At the rev-vdW-DF2 level, the ScBr₂ adsorbate on the Al/Sc-terminated Al₃Sc(111) facet shows a shortest bond from adsorbate Sc to surface Al of 2.71 Å, a shortest bond from adsorbate Sc to surface Sc of 3.64 Å, a shortest bond from adsorbate Br to surface Sc of 2.80 Å and a Sc-Br bond length within the adsorbate of 2.59 Å.